DFT results

Ho<sub>5</sub>InTe<sub>4</sub> in I4/m by r2SCAN+rVV10 => density 8.40 g/cm³, energy above competing phases -4 meV/atom, states at Fermi level 0.35 per eV per atom
Ti2NbAl in Cmcm by r²SCAN => density 5.34 g/cm³, energy above competing phases -11 meV/atom, cohesive energy 5.15 eV/atom, states at Fermi level 0.70 per eV per atom
spinel LiV<sub>2</sub>O<sub>4</sub> by r²SCAN => density 4.15 g/cm³, energy above competing phases 12 meV/atom, cohesive energy 5.80 eV/atom, states at Fermi level 0.15 per eV per atom
CsCl-type RhIn in Pm-3m by r²SCAN => density 10.97 g/cm³, energy above competing phases -46 meV/atom, cohesive energy 4.42 eV/atom, states at Fermi level 0.65 per eV per atom
ZnFeSi<sub>2</sub>O<sub>6</sub> in C2/c by r2SCAN+U+rVV10 => density 4.07 g/cm³, energy above competing phases 9 meV/atom
Na<sub>2</sub>Sn<sub>2</sub>Se<sub>3</sub> in I2<sub>1</sub>3 by r2SCAN+rVV10 => density 4.67 g/cm³, energy above competing phases 43 meV/atom, cohesive energy 3.26 eV/atom
KBa<sub>4</sub>Sb<sub>3</sub>O in I4/mcm by r2SCAN+rVV10 => density 4.98 g/cm³, energy above competing phases -42 meV/atom, cohesive energy 3.92 eV/atom
Ba4GaSbO8 in Cmmm by r²SCAN => density 6.54 g/cm³, energy above competing phases -25 meV/atom, cohesive energy 5.18 eV/atom
Rb3Mo2Cl9 in P63/mmc by r2SCAN+U+rVV10 => density 3.34 g/cm³, energy above competing phases -53 meV/atom
Sr<sub>2</sub>In<sub>3</sub>Al in P3m1 by r²SCAN => density 5.28 g/cm³, energy above competing phases 16 meV/atom, cohesive energy 2.92 eV/atom, states at Fermi level 0.10 per eV per atom
TaTe<sub>5</sub> in Cmcm by r2SCAN+rVV10 => density 7.20 g/cm³, energy above competing phases 67 meV/atom, cohesive energy 3.66 eV/atom, states at Fermi level 0.48 per eV per atom
BaPt<sub>4</sub>In<sub>4</sub> in P4<sub>2</sub>/nmc by r²SCAN => density 11.13 g/cm³, energy above competing phases 26 meV/atom, cohesive energy 4.50 eV/atom, states at Fermi level 0.49 per eV per atom
Sc<sub>2</sub>BiP in P6<sub>3</sub>/mmc by r²SCAN => density 6.05 g/cm³, energy above competing phases 31 meV/atom, cohesive energy 4.67 eV/atom, states at Fermi level 0.44 per eV per atom
pyrite-type SiN<sub>2</sub> by r²SCAN => density 4.26 g/cm³, energy above competing phases 375 meV/atom, cohesive energy 5.37 eV/atom
CaCd4Te5 in P3m1 by GGA-PBEsol => density 5.24 g/cm³, energy above competing phases 83 meV/atom
AuSbTe in C2/m by r2SCAN+rVV10 => density 9.12 g/cm³, energy above competing phases 104 meV/atom, cohesive energy 3.05 eV/atom, states at Fermi level 0.23 per eV per atom